According to r²SCAN, a neutral Sn vacancy in MgCu2SnTe4 (space group P-42m) (32-atom cell, from the pure elements) has an E_f of 2.4 eV.
At the PET-OMat-S (machine-learned potential) level, the (0001) surface of IrAl3 (space group P63/mmc) (3.9 Å film) shows a surface energy of 1.5 J/m².
At the GGA-PBEsol level, ordered Cs2Rb0.5K0.25Na0.25As (space group Imm2) shows an enthalpy of mixing ΔH_mix from the P-6m2 end members Cs4RbKAs2 and Cs4RbNaAs2 of -0.599 meV atom⁻¹.
According to HSE, the point defect In_i[0] in indium cobalt titanium selenide (InCoTiSe3) (space group P2_1/m) (36-atom supercell, elemental reference states) (remark: doubtful: it includes the strain energy of another functional's geometry) has an E_f of 0.9 eV.
According to HSE, a slab cut parallel to the (111) plane of manganese antimonide (Mn3Sb) (approximately 9 Å thick, with Rh on the outermost Mn sites) has a magnetic moment of 1.4 μ_B/atom.
According to HSE12s, scandium oxide (Sc3O) (space group P6_322) has an average DOS within approximately ±0.2 eV of the Fermi level of 0.833 states/eV per atom.
According to r²SCAN, a 2D sheet of SbP (space group P-1) (1 ML) (remark: doubtful) has a work function φ of 4.5 eV.
According to r²SCAN, a (11-20) slab of tantalum carbide (Ta3C2) (space group R-3m) (10.9 Å thick film) has a surface energy of 3.6 J/m².
According to PBEsol+SOC, the point defect Pt_Nb in cubic double perovskite Sr2AlNbO6 (1 of 4 replaced) (remark: doubtful) has a total spin moment per cell of 0.371 μB, a largest on-site spin moment of 0.135 μB and a maximum on-site orbital magnetic moment (absolute value) of 0.241 μB.
At the PBEsol+DMFT level, palladium platinum antimonide (PdPtSb2) (space group P-3m1) shows a maximum long-time d-shell magnetic moment in the paramagnetic phase of 0.025 μB, a largest instantaneous d-electron local moment of 0.712 μB and a quasiparticle mass renormalisation of 1.010.
At the r²SCAN level, the point defect Si_P in HgSbP (space group P3m1) (1 of 24 replaced) shows an average DOS within approximately ±0.4 eV of the Fermi level of 0.286 states/eV per atom.
According to GGA-PBEsol, the point defect Pd_Pt (site 3 of 5) in intermetallic Mg3CrPt12 (space group P4/mmm) (1 of 24 replaced) has a substitutional energy of 0.1 eV.
At the HSE level, ScHfPt (space group Pnma) shows an average DOS within approximately ±0.4 eV of the Fermi level of 0.414 states/eV per atom.
At the r²SCAN+SOC level, rubidium silver iodide (RbAgI2) (space group I-4m2) shows a conduction-band effective mass of 0.27 m0.
At the r²SCAN level, the point defect Sb_Sn in GeSi3C3Sn (space group Pm) (1 of 4 replaced) shows a lattice constant a of 5.800 Å, a unit cell dimension b of 3.284 Å, a c of 5.924 Å, a mean dopant–neighbour distance over the 4 closest atoms of 2.423 Å and a ΔV/V (per-atom volumes) of 1.048 %.
At the HSE level, Ta4NbW5 (space group Cmmm) shows a formation energy from the elements of -0.1 eV/atom.
According to GGA-PBEsol, the (010) surface of SrAu2SiSe4 (space group I222) (11.6 Å film) has a calculated VBM–CBM gap of 1.1 eV.
According to BLYP, hafnium tungsten molybdenum silicide (HfWMo2Si8) (space group Cmmm) has an average DOS within approximately ±0.4 eV of the Fermi level of 0.225 states/eV per atom.
At the PET-OMat-S (machine-learned potential) level, strontium gallium silicide (SrGa2Si2) (space group P-3m1) shows a shear modulus (VRH average) of 13.80 GPa, an isotropic Young's modulus in the Voigt–Reuss–Hill (VRH) scheme of 37.82 GPa, an elastic constant C11 of 83.16 GPa, an elastic constant C12 of 23.40 GPa, an elastic constant C13 of 38.96 GPa and an elastic constant C33 of 67.82 GPa.
At the GGA-PBEsol level, the point defect Se_Te in lanthanum indium telluride (La5InTe4) (space group I4/m) (1 of 16 replaced) shows an average DOS within approximately ±0.4 eV of the Fermi level of 0.557 states/eV per atom.
According to SevenNet-0 (machine-learned potential), Sr2HfBiO6 (space group C2/m) has a formation energy from the elements of -2.6 eV/atom.
At the BEEF-vdW level, Sr3Ca3As4P2 (space group P-62m) (remark: doubtful: the gap is so narrow that the bands may be inverted) shows a reciprocal of the direction-averaged inverse hole effective mass of 0.543 m0.
At the WC level, alpha-Zr2N2S (remark: doubtful: it includes the strain energy of another functional's geometry) shows a formation energy from the elements of -2.0 eV/atom.
At the MACE-MPA-0 (machine-learned potential) level, the (110) surface of VNi2Al (space group Fm-3m) (6.1 Å film) shows a surface energy of 1.7 J/m².
According to PET-MAD-S 1.6+D3(BJ) (machine-learned potential), a 2D sheet of ZrPt2S2Se4 (space group Cm) (1 ML) has a formation energy from the elements of -0.8 eV/atom.
At the r²SCAN level, a (100) slab of scandium vanadium antimonide (ScVSb) (space group Pnma) (10.7 Å thick film) (remark: doubtful) shows a work function φ of 3.1 eV.
At the HISS+SOC level, Cs2SiH6(110) surface (space group Fm-3m) (8.9 Å thick film) shows an ionization potential of 5.3 eV.
According to GGA-PBEsol, scandium germanide (Sc2Ge) (space group P4/nmm) (remark: without LO-TO splitting) has a maximum zone-center phonon frequency (no LO-TO splitting) of 275 cm-1.
According to r²SCAN, the point defect In_Y[0] (next to 2 In, 3 Te and 10 Y) in yttrium indium telluride (Y10In3Te3) (space group P-62m) (supercell size: 32 atoms) has an average outward displacement of the defect's nearest neighbors of 0.010 Å and a largest displacement of a host atom of 0.253 Å.
At the r²SCAN level, Heusler MgNi2In(110) surface (4.3 Å thick film) shows a work function φ of 3.8 eV.
At the HSE level, a (101) slab of magnesium indium selenide (MgIn2Se4) (space group I-42m) (5.2 Å thick film) shows an electron affinity χ of 4.6 eV.
At the PET-OMAD-S (machine-learned potential) level, Au6Ag5Cu (space group Immm) shows a shear modulus (VRH average) of 35.80 GPa, an isotropic Young's modulus in the Voigt–Reuss–Hill (VRH) scheme of 98.97 GPa, a ν (Hill average) of 0.382, a longitudinal sound velocity v_l (polycrystalline) of 3.526 km/s, a speed of sound (shear waves, polycrystal) of 1.540 km/s and a Debye temperature from elastic constants of 203.9 K.